First-principles data

crystal, space group, method, result
Ti2In2C, R-3m, DFT-r2SCAN, closest Ti–C contact distance 2.13 angstrom; smallest indium–indium separation d_min 2.83 angstrom
Ca16Si17N34, "F-43m, #216", DFT-r2SCAN, closest Si–N contact distance 1.66 angstrom; closest Ca–N contact distance 2.25 angstrom
La2CoIr4As3, P-4m2, DFT-r2SCAN, closest Ir–As contact distance 2.44 angstrom; closest Co–Ir contact distance 2.46 angstrom; closest La–As contact distance 3.22 angstrom
Sr6Ca3Ir, "Cmcm, #63", DFT-r2SCAN, closest Ca–Ir contact distance 2.74 angstrom; closest Sr–Ir contact distance 2.90 angstrom; smallest calcium–calcium separation d_min 4.04 angstrom; closest Sr–Ca contact distance 4.05 angstrom
KPu(PO4)2, "C2/m, #12", r2SCAN+U, closest P–O contact distance 1.48 angstrom; closest Pu–O contact distance 2.12 angstrom; closest K–O contact distance 2.80 angstrom
Cs2LiVF6, "C2/m, #12", r2SCAN+U, closest V–F contact distance 1.93 angstrom; closest Li–F contact distance 2.01 angstrom; closest Cs–F contact distance 3.13 angstrom
ZrRhGe, "Pnma, #62", DFT-r2SCAN, closest Rh–Ge contact distance 2.49 angstrom; closest Zr–Ge contact distance 2.82 angstrom
Na3In3USe8, "R-3m, #166", r2SCAN+rVV10, closest In–Se contact distance 2.75 angstrom; closest U–Se contact distance 2.86 angstrom; closest Na–Se contact distance 2.99 angstrom
Sc3Pd2Cu, "P-3m1, #164", DFT-r2SCAN, closest Sc–Cu contact distance 2.81 angstrom; closest Sc–Pd contact distance 2.82 angstrom
Rb3AcSb2Se6, "C2/m, #12", r2SCAN+rVV10, closest Sb–Se contact distance 2.92 angstrom; closest Ac–Se contact distance 3.09 angstrom; closest Rb–Se contact distance 3.35 angstrom
Nd2ReC2, "Pnma, #62", DFT-r2SCAN, closest Re–C contact distance 1.90 angstrom; closest Nd–C contact distance 2.59 angstrom
ZrTaV4, "F-43m, #216", DFT-r2SCAN, smallest vanadium–vanadium separation d_min 2.55 angstrom; closest Ta–V contact distance 2.99 angstrom; closest Zr–V contact distance 2.99 angstrom
PdV4S8, "P63/mmc, #194", DFT-r2SCAN, closest V–S contact distance 2.32 angstrom; closest Pd–S contact distance 2.47 angstrom
Fr2RbCuF6, "Fm-3m, #225", DFT-r2SCAN, closest Cu–F contact distance 1.90 angstrom; closest Rb–F contact distance 2.70 angstrom; closest Fr–F contact distance 3.28 angstrom
Zr2Cr3Mn, "C2/m, #12", DFT-r2SCAN, smallest chromium–chromium separation d_min 2.57 angstrom; closest Cr–Mn contact distance 2.57 angstrom; closest Zr–Cr contact distance 2.93 angstrom
K4BiPu3Se8, "R-3m, #166", r2SCAN+rVV10, closest Pu–Se contact distance 2.94 angstrom; closest Bi–Se contact distance 2.96 angstrom; closest K–Se contact distance 3.28 angstrom
Ba3Sr7Ca2, "Cmmm, #65", DFT-r2SCAN, closest Sr–Ca contact distance 3.83 angstrom; smallest strontium–strontium separation d_min 3.95 angstrom; closest Ba–Sr contact distance 4.12 angstrom; smallest barium–barium separation d_min 4.34 angstrom
EuCrTeO6, "P-31c, #163", DFT-r2SCAN, closest Te–O contact distance 1.93 angstrom; closest Cr–O contact distance 1.97 angstrom; closest Eu–O contact distance 2.39 angstrom
Cs3K2CeF9, "P-3m1, #164", DFT-r2SCAN, closest Ce–F contact distance 2.16 angstrom; closest K–F contact distance 2.52 angstrom; closest Cs–F contact distance 2.88 angstrom
Ba6SbS2Cl3, "C2/m, #12", r2SCAN+rVV10, closest Ba–S contact distance 3.15 angstrom; closest Ba–Cl contact distance 3.18 angstrom; closest Ba–Sb contact distance 3.31 angstrom
Er2Cu2In, "P4/mbm, #127", DFT-r2SCAN, smallest copper–copper separation d_min 2.53 angstrom; closest Er–Cu contact distance 2.85 angstrom; closest Cu–In contact distance 2.96 angstrom
LaNiCuGaSn, "P4/nmm, #129", DFT-r2SCAN, closest Ni–Ga contact distance 2.39 angstrom; closest Cu–Ga contact distance 2.51 angstrom; closest Ni–Sn contact distance 2.60 angstrom; closest La–Cu contact distance 3.22 angstrom
MgIrGa4, "Pmma, #51", DFT-r2SCAN, closest Ir–Ga contact distance 2.40 angstrom; smallest gallium–gallium separation d_min 2.58 angstrom; closest Mg–Ir contact distance 2.64 angstrom
Cs3Rb3NiF8, "R-3m, #166", r2SCAN+U, closest Ni–F contact distance 2.07 angstrom; closest Rb–F contact distance 2.74 angstrom; closest Cs–F contact distance 2.90 angstrom